Calculated properties

LC-ωPBE-D3(BJ)/SMD//B3LYP-D4 gives the aqueous oxidation of the Si-Si bond of SiH3-SiH3 (a cluster model of silicon) by H2O2 with HCl (stepwise oxidation by 1 molar preassociated etchant with 3 added explicit waters) (remark: this method missed its lab check; the change with temperature is unreliable; the vibrations don't confirm a saddle) a log10 of the per-bond transition state theory rate in s⁻¹ at 80 °C with 1 M preformed etchant complex of -10.0.
B3LYP-D4/C-PCM predicts that the aqueous Ge–Si cleavage intermediate of GeH2(SiH3)-SiH3 (cluster model for SiGe) with OH⁻ as the attacking species (no further explicit waters, etchant at 1 mol/L, direct path with no adduct; at this point: with the bond broken and a new group on the center) has an interatomic distance r(Ge-Si) for the bond to the departing group of 4.114 Å, a germanium–oxygen distance in the new bond of 1.825 Å and a new bond–leaving group bond angle of 53 deg.
r2SCAN on r2SCAN+rVV10 geometries predicts that a Si atom (in Cl3Si; bonded to 3 Cl, and to O of the surface) of reacted SiCl4 (split into Cl3Si (on O) and Cl (on La)) on (0001) face of hexagonal-phase La2O3 after hydroxylation, with OH at an areal density of 10.0 nm⁻² (coverage = 0.83/nm2) (remark: one of several forms of this termination; the surface is metastable, as it has a lower form; other products may be lower; a little less sure, as it converged slowly) has a Bader charge on Si in the core-hole state, including the charge of the hole of 2.63 e and a Bader electrons gained by the adsorbate upon core-hole creation (overestimates the charge transfer) of 0.31.
LAK ΔSCF on r2SCAN geometries predicts that a hydroxyl's O at an O vacancy holding two H (charge +2) in amorphous multicomponent oxide with In, Ga and Zn cations in a mole ratio of 1:1:4 (remark: a learned potential made the glass; without the cell's charged background, about 0.2 eV higher per unit of positive charge; some sites aren't minima in HSE06) has an average O 1s binding energy shift of 6 sites with respect to the O average in the defect-free film of 1.56 eV, an O 1s core-level binding energy shift relative to the O average in the defect-free film (minimum over 6 sites) of 0.99 eV and a shift in O 1s core-electron binding energy (ΔCEBE) from the O average of the film without defects, maximum of 6 sites of 2.07 eV.
LC-ωPBE-D3(BJ)/SMD//B3LYP-D4 predicts that the aqueous cleavage of the Ge-O bond of Ge(OH)3-OSiH3 (a cluster model of SiGe's oxide) by H3PO4 (6 further explicit waters, etchant at 1 mol/L, associative path) (remark: this method missed its lab check) has an overall free-energy barrier ΔG‡ (25 °C, largest climb from the reactants or any earlier minimum) of 52.8 kJ mol⁻¹ and a log₁₀(k_TST/s⁻¹) per bond (25 °C, [etchant] = 1 M) of 3.5.
HSE06 on r2SCAN geometries predicts that a Zn atom (neighbours O at 1.89, 1.94, 1.97 and 2.22 Å; nearest metal Zn at 2.92 Å; 6.52 Å from the defect) at an O vacancy holding one H (charge 0; as H on metal; the missing O was bonded to 2 Ga and 1 Zn; nearest metals Ga at 1.7 Å, Zn at 2.0 Å, Ga at 2.9 Å, Zn at 3.0 Å and Zn at 3.3 Å) in amorphous oxide of Ga and Zn in the atomic ratio 1:5 (remark: not checked against measurements; a learned potential made the glass; it may ionize in a larger cell; the isotropic part lacks core polarization; this form is never the stable one in HSE06) has a ⁶⁷Zn Fermi contact coupling constant of 16.2 MHz, a principal value of A(⁶⁷Zn) with the smallest magnitude of 15.6 MHz, an intermediate-magnitude principal component of the zinc-67 hyperfine interaction of 15.9 MHz and a largest-magnitude ⁶⁷Zn A-tensor principal component of 17.0 MHz.
RPBE//r2SCAN+rVV10 predicts that the reaction SiH(NMe2)3 → SiH(NMe2)2* + NMe2* (dissociative adsorption) on unpassivated Ge(100) p(2×2) surface with buckled dimers (1.28 nm² surface cell) (remark: r2SCAN+rVV10 missed its lab check on barriers; a higher saddle may lie on the way) has a forward reaction barrier from the adsorbed state of 0.71 eV, an energy of the transition state above the separated reactants of 1.29 eV, a reverse barrier of 0.92 eV and an energetic span of the reaction path (largest rise from any state to a later one) of 1.29 eV.
BEEF-vdW on rescaled rev-vdW-DF2 geometries predicts that F penetration into Al-terminated θ-CuAl2(001) (F coverage 5.5 nm⁻² (4 per cell), least strongly bound atom, lowest-energy adsorption site → lowest-energy subsurface site (depth ≤ 2.15 Å), others stay on the surface) (remark: not checked against measurements; the saddle leads to a state with another adatom moved) has an overall energy barrier without zero-point correction of 1.89 eV.
optB88-vdW//rev-vdW-DF2 predicts that CHCH(CH)O_ads on iridium (100) (remark: the same calculation in rev-vdW-DF2 missed its lab check) has an E_f [CH4(g)/H2O(g)/H2(g) reference] of 3.00 eV.
DFT-r2SCAN gives a complex of a F dopant on a N site and a S dopant on a N site (FN–SN) in wurtzite GaN (most favourable atomic arrangement for each defect charge) (remark: not checked against measurements) a relaxation volume in charge state +1 with the Fermi level at the valence band maximum of 18.6 Å3, a relaxation volume in charge state +1 with the Fermi level at the conduction band minimum of 24.3 Å3, a slope of defect formation energy vs. (001) biaxial tensile strain, charge state +1, Fermi level at VBM of -323 meV/%, a strain sensitivity of the defect formation energy under [100] uniaxial tensile stress, signed minimum over orientations (q = +1, Fermi level at VBM) of -177 meV/% and an upper limit over orientations of the formation energy vs. tensile strain slope, uniaxial stress along [100], charge +1, Fermi energy at the valence band edge of -18 meV/%.
DD-RSH-CAM predicts that an Ag dopant on a Zr site (AgZr) in orthorhombic perovskite O3PbZr (Pbam) (remark: this charge state isn't settled) has a nearest-neighbour Ag–O distance, charge state -2 of 2.13 Å, an Ag dopant offset from the lattice site at q = -2 of 0.08 Å, a nearest-neighbour Ag–O distance, charge state -3 of 2.22 Å, an Ag dopant offset from the lattice site at q = -3 of 0.60 Å, a nearest-neighbour Ag–O distance, charge state -4 of 2.28 Å and an Ag dopant offset from the lattice site at q = -4 of 0.72 Å.
HSE06 (partly with r2SCAN force constants) + T-matrix gives an Al dopant on a Hf site (AlHf) in m-HfO2 (net charge -1 e) (remark: not checked against measurements; the defect's scattering is probably a little low; a charged defect's resonance can depend on the cell's size; the host's anharmonic force constants fit less well than usual) a frequency of the lowest phonon-scattering resonance, sharp or broad, determined from scattering phase shifts of 4.4 THz.
transition-state theory with Eckart tunneling on PBE0-D3(BJ)//ωB97X-D3(BJ) predicts that the oxidative addition reaction PtCl2(CO)2 + H2S → PtH(SH)Cl2(CO)2 in the gas phase (remark: the same calculation in ωB97M-V missed its lab check on rates; may be far slower at low pressure) has a log₁₀[k∞(100 °C)/(cm³ molec⁻¹ s⁻¹)] of -34.4, a log₁₀[k∞(200 °C)/(cm³ molec⁻¹ s⁻¹)] of -29.9, a log₁₀[k∞(300 °C)/(cm³ molec⁻¹ s⁻¹)] of -27.0 and a log₁₀[k∞(400 °C)/(cm³ molec⁻¹ s⁻¹)] of -24.9.
LC-ωPBE-D3(BJ)/SMD//B3LYP-D4 gives the Si-O bond-breaking step in the wet etch of Si(CH3)2(OH)-OSiH3 (low-k organosilicate glass cluster model) by aqueous F⁻ with NH4⁺ (1 M pre-complexed etchant, +3 explicit H2O, associative route) (remark: this method missed its lab check) a Gibbs free energy of association of the separated reactants into the reactant complex at 25 °C of 21.9 kJ mol⁻¹, a relative Gibbs energy of TS1 (Si-F formation, 25 °C, separated reactants taken as zero) of 70.2 kJ mol⁻¹, a ΔG(INT) vs. separated reactants (adduct, 25 °C) of 63.7 kJ mol⁻¹, a Gibbs free energy of TS2 (Si–O bond cleavage) relative to the separated reactants at 25 °C of 81.1 kJ mol⁻¹ and a Gibbs free energy of the product complex relative to the separated reactants at 25 °C of 40.3 kJ mol⁻¹.
r2SCAN + T-matrix and Boltzmann transport gives a substitutional I impurity (IC) in C (Fd-3m) (1 × 10²⁰ cm⁻³ defects in the +2 charge state, 1 unpaired electron each, excluding scattering by free carriers) (remark: this method missed its lab check on dopants that give free carriers; leaves out scattering by the defect's spin or reorientation) an avg. phonon-defect relaxation rate 1/τ_def (f = 4 THz) of 49 ns⁻¹, an avg. phonon-defect relaxation rate 1/τ_def (f = 6 THz) of 660 ns⁻¹, an avg. phonon-defect relaxation rate 1/τ_def (f = 8 THz) of 150 ns⁻¹, an avg. phonon-defect relaxation rate 1/τ_def (f = 12 THz) of 170 ns⁻¹, an avg. phonon-defect relaxation rate 1/τ_def (f = 16 THz) of 180 ns⁻¹ and an avg. phonon-defect relaxation rate 1/τ_def (f = 24 THz) of 160 ns⁻¹.
rev-vdW-DF2 gives the band of the up-and-down vibration of H bonded to three Mo (mixed with the in-plane vibration of H bonded to three Mo; one mode per cell) at the reacting site after the step NMe2* → MeN=CH2* + H* (earlier: NMe2 is adsorbed alone) on clean Mo(110) (cell area 1.1 nm²) (remark: such values missed their lab check in r2SCAN+rVV10; the product may have lower forms) a wave number (harmonic) of 1224 1/cm.